Simulation summary

crystal & symmetry & system & theory & result \\
\hline
Cu$_{2}$Hg$_{0.75}$Mn$_{0.25}$SnS$_{4}$ & I$\bar{4}$2m, #121 & random substitutional alloy & r2SCAN & average Hg–S nearest-neighbor distance 2.56 Å; average Mn–S nearest-neighbor distance 2.43 Å \\
V$_{0.5}$Cr$_{1.5}$WO$_{6}$ & P4$_{2}$/mnm, #136 & random substitutional alloy & r2SCAN+U & average V–O nearest-neighbor distance 2.00 Å; average Cr–O nearest-neighbor distance 1.98 Å \\
Ti$_{0.733}$Zr$_{0.267}$S$_{3}$ & P2$_{1}$/m, #11 & random substitutional alloy & r2SCAN+rVV10 & average Ti–S nearest-neighbor distance 2.53 Å; average Zr–S nearest-neighbor distance 2.62 Å \\
PdTe$_{0.75}$Sb$_{0.25}$ & P6$_{3}$/mmc, #194 & random substitutional alloy & r2SCAN & average Pd–Te nearest-neighbor distance 2.81 Å; average Pd–Sb nearest-neighbor distance 2.77 Å \\
CaV$_{0.75}$Fe$_{0.25}$O$_{3}$ & Pnma, #62 & random substitutional alloy & r2SCAN+U & average V–O nearest-neighbor distance 1.92 Å; average Fe–O nearest-neighbor distance 2.00 Å \\
Y$_{2.167}$Sc$_{3.833}$WO$_{12}$ & R$\bar{3}$, #148 & random substitutional alloy & r2SCAN & average Y–O nearest-neighbor distance 2.27 Å; average Sc–O nearest-neighbor distance 2.15 Å \\
Nb$_{0.5}$Sb$_{1.5}$O$_{5}$ & C2/c, #15 & random substitutional alloy & r2SCAN & average Nb–O nearest-neighbor distance 2.01 Å; average Sb–O nearest-neighbor distance 2.00 Å \\
Co$_{0.75}$Mg$_{0.25}$F$_{2}$ & P4$_{2}$/mnm, #136 & random substitutional alloy & r2SCAN+U & average Co–F nearest-neighbor distance 2.04 Å; average Mg–F nearest-neighbor distance 2.00 Å \\
SrAg$_{1.5}$Rh$_{0.5}$Ge$_{2}$ & I4/mmm, #139 & random substitutional alloy & r2SCAN & average Ag–Ge nearest-neighbor distance 2.66 Å; average Rh–Ge nearest-neighbor distance 2.48 Å \\
Ba$_{3}$VNbO$_{8}$ & R$\bar{3}$m, #166 & random substitutional alloy & r2SCAN & average V–O nearest-neighbor distance 1.71 Å; average Nb–O nearest-neighbor distance 1.85 Å \\
Sc$_{0.754}$Y$_{0.246}$N & Fm$\bar{3}$m, #225 & random substitutional alloy & r2SCAN & average Sc–N nearest-neighbor distance 2.29 Å; average Y–N nearest-neighbor distance 2.36 Å \\
Bi$_{1.867}$Ga$_{0.133}$Te$_{3}$ & R$\bar{3}$m, #166 & random substitutional alloy & r2SCAN+rVV10 & average Bi–Te nearest-neighbor distance 3.16 Å; average Ga–Te nearest-neighbor distance 3.07 Å \\
SrZr0.125Hf0.875O3 & Pnma & random alloy & r2SCAN & average Zr–O nearest-neighbor distance 2.10 Å; average Hf–O nearest-neighbor distance 2.08 Å \\
Ti$_{3}$Te$_{3}$Se & C2/m, #12 & random substitutional alloy & r2SCAN+rVV10 & average Ti–Te nearest-neighbor distance 2.82 Å; average Ti–Se nearest-neighbor distance 2.66 Å \\
Ga0.625V0.375N & P63mc & random alloy & r2SCAN & average Ga–N nearest-neighbor distance 1.95 Å; average V–N nearest-neighbor distance 1.98 Å \\
CuGaTe$_{0.5}$Se$_{1.5}$ & I$\bar{4}$2d, #122 & random substitutional alloy & r2SCAN+rVV10 & average Cu–Te nearest-neighbor distance 2.53 Å; average Cu–Se nearest-neighbor distance 2.41 Å; average Ga–Te nearest-neighbor distance 2.59 Å; average Ga–Se nearest-neighbor distance 2.44 Å \\